DFT results

| compound | space group | case | theory | remark | isotropic ²⁹Si hyperfine coupling a [MHz] | axial ²⁹Si hyperfine coupling b (A∥ = a + 2b) [MHz] |
|---|---|---|---|---|---|---|
| Si | - | Al_Si-Fe_i complex, charge 0, spin 3/2, about Cs symmetry, nucleus: Si with 4 Si at 2.35 to 2.39 Å and 1 Fe at 2.80 Å, 2.8 Å from the atom with the most spin | PBEsol on HSE06 geometries | the isotropic part lacks core polarization | -5.82 | 0.61 |
| low quartz (O2Si) | - | Cr_Si defect, charge -1, spin 3/2, about C2 symmetry, nucleus: Si with 4 O at 1.58 to 1.63 Å, 3.16 Å from the atom with the most spin, mean of 2 alike | DD-PBE0 on HSE06 geometries | the isotropic part lacks core polarization | -5.83 | -0.84 |
| 4H-CSi | P6_3mc | F_i-O_i complex, 4H polytype, charge 0, spin 1/2, about Cs symmetry, nucleus: Si with 1 O at 1.75 Å, 1 F at 1.80 Å and 3 C at 1.89 Å, 2.72 Å from the atom with the most spin | DD-PBE0 on HSE06 geometries | this charge is never the stable one; the isotropic part lacks core polarization | -41.5 | -4.61 |
| beta-N4Si3 | P6_3/m | P_Si defect, charge 0, spin 1/2, about C1 symmetry, nucleus: Si with 4 N at 1.73 Å, 4.9 Å from the atom with the most spin | hybrid DFT (HSE06) | this charge is never the stable one; the isotropic part lacks core polarization | -35.2 | -1.86 |
| zinc-blende Si0.5Ge0.5 | F-43m | Vac_Ge defect, an ordered alloy, charge -3, spin 1/2, about C2v symmetry, nucleus: Si with 4 Ge at 2.40 to 2.43 Å, 4.32 Å from the atom with the most spin, mean of 4 alike | r2SCAN on HSE06 geometries | a lower, rearranged state exists; the state is in doubt; the isotropic part lacks core polarization | -15.3 | -2.23 |